Calculated properties

r²SCAN gives a (0001)-oriented surface of Mo7 N6 Pd4 V1 [#187] (slab: large) a hydrogen adsorption energy calculated with the r²SCAN functional of -0.34 eV, a sulfur adsorption energy calculated with the r²SCAN functional of -1.27 eV and an E_ads(H) − E_ads(S) (r2SCAN) of 0.92 eV.

r²SCAN predicts that Co3 Pt5 [#65] has a maximum local moment m_max of 2.24 Bohr magnetons, a volume magnetization μ_0M of 0.85 T, a magnitude of the spin polarization at the Fermi level of 42 % and an energy by which FM order is favored over the best competing order of 11 meV per magnetic atom.

r²SCAN gives B6 Ni20 Sn2 V1 [#225] a ρ of 8.74 g/cc, a signed distance to the hull of all other phases (positive above) of -6 meV atom⁻¹, an atomisation energy per atom of 5.17 eV atom⁻¹ and a total DOS at the Fermi energy of 0.58 per eV per atom.

r²SCAN gives a (100)-oriented surface of Nb2 S4 V1 [#58] a surface energy of 1.47 J m⁻².

r2SCAN+rVV10 predicts that Ba(O2)2 (barium superoxide) [#166] has a mean atomic volume of 14.2 A^3/atom.

the study of a defect (r2SCAN+rVV10, against HSE06's band edges) gives hydrogen in an interstitial position in ordered SnSe0.5S0.5 [#11] a defect formation energy at mid-gap under the most favorable growth conditions of 1.54 eV.

HSEsol predicts that Cd8 Hg4 Mg3 S16 Tl1 [#111] has a formation energy from the elements of -0.73 eV atom⁻¹.

r²SCAN predicts that ordered PdGe0.5Si0.5 [#26] has a ρ of 8.42 g/cc, a signed distance to the hull of all other phases (positive above) of 59 meV atom⁻¹, an atomisation energy per atom of 4.63 eV atom⁻¹ and a total DOS at the Fermi energy of 0.25 per eV per atom.

r2SCAN+rVV10 gives Al3 Li3 Se4 Si1 Te4 [#3] a mean atomic volume of 26.8 A^3/atom.

r2SCAN+U predicts that NiAl4GeO9 [Cc] has a total magnetic moment per atom of 0.00 μB/atom.

r²SCAN predicts that a neutral vacant yttrium site in Ni2 Rh1 Sb3 Y3 [#62] has a vacancy-induced Δμ_tot of 0.00 Bohr magnetons.

evGW0 predicts that TlInS2 (thallium indium disulfide) [#15] has a calculated E_gap of 2.71 eV. Measurements on TlInS2 (C2/c) find a band gap of 2.2 eV (indirect).

r2SCAN+rVV10 predicts that a (001)-oriented surface of F7 Sn1 Y1 [#4] (against: Si) has a depth of the valence band maximum below the vacuum level in semilocal DFT of 10.97 eV and a semilocal electron affinity χ = E_vac − E_C of 4.96 eV.

r²SCAN gives As2 Os3 S4 [#4] a shear modulus of 121 GPa and a Young's modulus of elasticity of 296 GPa.

r²SCAN gives a (113)-oriented surface of Mn2 Ru1 V5 [#123] a surface energy of 2.81 J m⁻².

r²SCAN gives Ba8 Hg1 O32 Sr7 [#1] a shear modulus of 33 GPa and a Young's modulus of elasticity of 86 GPa.

r2SCAN+rVV10 gives a (101)-oriented surface of Ag4 In2 Mg13 Pb1 Te20 [#82] (remark: perhaps lowered by a distortion) a surface energy of 0.51 J m⁻².

r²SCAN predicts that a (10-11)-oriented surface of Mo2 N1 Pt1 [#194] has a surface energy of 2.20 J m⁻².

HSE predicts that sarcopside-type trimagnesium phosphate has a calculated E_gap of 7.30 eV.

a fit to the RPA's screening (on r2SCAN's bands) gives MgPdTeO6 [Pnc2] an inverse screening radius of 1.39 Å⁻¹.

r2SCAN+rVV10 gives In1 S3 Sc1 [#156] a ρ of 3.63 g/cc, a signed distance to the hull of all other phases (positive above) of 52 meV atom⁻¹ and an atomisation energy per atom of 4.66 eV atom⁻¹.

r2SCAN+rVV10 predicts that Al2 Ni1 Ti1 [#63] (remark: the magnetic order is undecided) has a maximum local moment m_max of 0.33 Bohr magnetons, a volume magnetization μ_0M of 0.00 T, a magnitude of the spin polarization at the Fermi level of 0.00 % and an energy by which FM order is favored over the best competing order of -6 meV per magnetic atom.

r²SCAN predicts that Ir1 Mo8 O32 Sc7 [#12] has a mean atomic volume of 11.4 A^3/atom.

r²SCAN predicts that the (110) surface of Re2O7 [Cmc21] (remark: perhaps lowered by a distortion) has a surface energy of 0.09 J m⁻².

r2SCAN+U gives La2 O6 W1 [#190] a total magnetic moment per atom of 0.00 μB/atom.

r2SCAN+rVV10 gives NaBi15O8F32 [P1] a bulk elastic modulus of 61 GPa.

derived from HSE06, and from the study of doping limits (r2SCAN+rVV10, against HSE06's band edges) gives ZnAlPSe [R3m] a Fermi energy range ΔE_F between the two doping limits of 1.65 eV.

r2SCAN+U gives LaFe2O5 [Pbam] a ρ of 5.60 g/cc and a total DOS at the Fermi energy of 0.183 per eV per atom.

r²SCAN predicts that the (311) surface of Mg2CuZn3 [P4332] has a hydrogen adsorption energy calculated with the r²SCAN functional of -0.25 eV, an adsorption energy of CH3 calculated with the r²SCAN functional of 0.64 eV and a ΔE(H*) − ΔE(CH3*) computed with r2SCAN of -0.90 eV.

r²SCAN gives TiTaCN [P4/mmm] a mean atomic volume of 10.4 A^3/atom.

r2SCAN+rVV10 gives a (111)-oriented surface of Ca1 F32 Ge1 Mg2 Zn12 [#5] a surface energy of 0.69 J m⁻².

HSE predicts that Al1 La3 Se6 [#36] has a calculated smallest direct gap of 2.62 eV and a calculated band-gap energy (incl. SOC) of 2.59 eV.